Calculated properties

Compound	Space group	System	Method	Remark	Result
MnFe3CoAs4	Cm	-	DFT-r2SCAN	-	density 7.27 g/cm³; cohesive energy 3.84 eV/atom; states at Fermi level 0.434 per eV per atom
Ag2HgGeTeSe3	Cm	(001) slab	r2SCAN+rVV10	-	surface energy 0.3 J/m²
In3GaN4	Pmn21	-	DD-RSH-CAM with spin-orbit coupling	-	calculated band gap 1.1 eV
K2NiF4-type Ca2GeO4	I4/mmm	-	DFT-r2SCAN	-	shear modulus 96 GPa; Young's modulus 239 GPa
Bi8Ge3O18	P1	-	DFT-r2SCAN	-	net moment 0.0 μB per atom
Cs2As6Te	P1	-	r2SCAN+rVV10	-	density 4.05 g/cm³; energy above competing phases 97 meV/atom; cohesive energy 2.84 eV/atom
ZnScInSnO6	R3	(10-14) slab	DFT-r2SCAN	may be polar	surface energy 1.6 J/m²
GaTeI	Pnnm	-	DFT-r2SCAN	-	energy of formation -0.5 eV per atom
MoPt2	Immm	(101) slab	RPBE	-	adsorption energy of H by RPBE -0.36 eV; adsorption energy of OH by RPBE -0.35 eV; adsorption energy of H less that of OH by RPBE -0.01 eV
MgCdHfS4	Imma	-	DFT-r2SCAN	-	electronic permittivity by r2SCAN 6.26
Sc2B3C	P6/mmm	-	DFT-PBEsol	-	volume 9 Å³ per atom
La2Si2O7	C2/m	-	DFT-r2SCAN	-	hole self-trapping energy 0.87 eV; depth of the self-trapped hole's level 2.26 eV; depth of the level of a hole self-trapped on O 2.26 eV
Li2Al3AsS4	P1	-	DFT-r2SCAN	-	net moment 0.0 μB per atom
MgZr2TiN4	R-3m	-	MS2	-	net moment 0.0 μB per atom
Ru5Al3	Im-3m	-	DFT-r2SCAN	-	density 8.98 g/cm³; energy above competing phases 77 meV/atom; cohesive energy 5.74 eV/atom; states at Fermi level 0.67 per eV per atom
Li2B3C3	P63/mcm	-	DFT-r2SCAN	-	net moment 0.0 μB per atom
Bi8Mo7Se14S12	R3	-	G0W0 with spin-orbit coupling	-	calculated band gap 0.3 eV
Nb4Mo7Au6Si20	I4/mmm	(001) slab	DFT-r2SCAN	-	surface energy 1.1 J/m²
CoMn3MoN5	Pnma	-	DFT-r2SCAN	-	volume 9 Å³ per atom
SrIn2S4	Cccm	cadmium at the indium position (Cd_In)	the study of a defect (r2SCAN+rVV10, along one configuration coordinate)	-	room-temperature width of the acceptor's emission band 0.38 eV; defect's Huang-Rhys factor 22.3
Mn3Fe3Si2P	P-62m	-	DFT-r2SCAN	-	bulk modulus 182 GPa
NaNb2O5	Cmcm	-	DFT-r2SCAN	-	bulk modulus 143 GPa
MnCr3O6	P21	(001) slab	RPBE	-	adsorption energy of H by RPBE 0.21 eV
Sr4YO4N	I4/m	-	DD-RSH-CAM with spin-orbit coupling	-	calculated excess of the least direct gap over the band gap by DD-RSH-CAM 0.00 eV